DFT results

[rev-vdW-DF2] anti-ReO3 Cu3N: formation energy per atom = 0.29 eV atom⁻¹ [experiment: formation enthalpy = 75 kJ/mol (298 K)]
[PBEsol] Cu2SnCl6 [R3] (remark: doubtful: it includes the strain energy of another functional's geometry): formation energy per atom = -0.76 eV atom⁻¹